Calculated properties

Formula	Symmetry	Theory	Shortest S–neighbor distance in the first coordination shell [Å]	Longest S–X distance (X = first-shell neighbor) [Å]
Pb4S2SeTe	Pm	rev-vdW-DF2	2.867	3.277
In2SeS	Pm	PBE+D3(BJ)	2.540	2.554
NbLaBa2S6	C2/m	PBE	2.462	2.464
Mo2W2S7Se	Cm	PBE+D3(BJ)	2.394	2.412
MnNiP2S6	C2	rev-vdW-DF2	2.046	2.049
Pb2MnS3	C2/m	PBEsol	2.600	2.949
NbInO2S2	P2_1	PBEsol	2.552	3.182